{"compound": "Co at the Σ13 (31-40)[0001] symmetric tilt grain boundary in hcp Ru", "system": "one solute atom per 0.83 nm²", "method": "PBEsol", "remark": "the same calculation in r2SCAN missed its lab check", "solute binding energy at the most stable site relative to a substitutional site in bulk Ru, negative if bound [eV]": -0.50}